Simulation summary

formula & method & shortest bond from adsorbate C to surface Ru [Å] & shortest bond from adsorbate O to surface Ru [Å] & C-H bond length within the adsorbate [Å] & C-C bond length within the adsorbate [Å] & longest C-O bond length within the adsorbate [Å] \\
\hline
CHC(O)O on the (10$\bar{1}$5) surface of ruthenium & rev-vdW-DF2 & 2.05 & 2.04 & 1.11 & 1.44 & 1.35 \\